Simulation summary

With r2SCAN with semicore states, we obtain for an O atom (bonded to 2 In and 1 Zn at 1.91 to 2.10 Å) in amorphous InGaZnO$_{4}$ with a low mass density of 4.75 g cm⁻³ (melt-quench model no. 8, without defects) (remark: such values missed their lab check; a learned potential made the glass) a C_Q(¹⁷O) of 3.73 MHz.